Simulation summary

We ran DFT-r2SCAN on CaCo2Zn2 in I4/mmm and found that its magnetization M is 0.00 Bohr magnetons per atom.
We ran DFT-r2SCAN on strontium tantalum oxide (Sr₂Ta₃O₉) in P4/mmm, no. 123 and found that its magnetization M is 0.00 Bohr magnetons per atom.
When potassium platinum selenide (KPt₂Se₃) in R-3m, no. 166 is calculated with rev-vdW-DF2, the magnetization M is 0.00 Bohr magnetons per atom.
When the Y-Mn-Ni compound Y₃Mn₅Ni₁₀ in P6mm, no. 183 is calculated with r2SCAN+rVV10, the magnetization M is 0.36 Bohr magnetons per atom.